Simulation summary

niobium oxide (Nb<sub>2</sub>O<sub>5</sub>) (No. 63), (041) slab by DFT (r2SCAN) -> surface energy 0.5 J/m2